First-principles data

Crystal, System, Theory, Remark, Transition level ε(2+/0) measured down from the CBM [eV], Transition level ε(2+/0) measured from the VBM [eV]
self-trapped holes (a peroxide at charge +2) in amorphous InGaZnO4 (cooled at 3 K/ps), "on atoms within a few Å of an O site at the top of the valence band, originally bonded to Ga at 1.82 Å, Zn at 1.98 Å, Zn at 2.02 Å, Zn at 2.11 Å", DFT (r2SCAN), "a learned potential made the glass; not checked against measurements, and a related check on crystals missed; one site in one model", 1.41, 0.02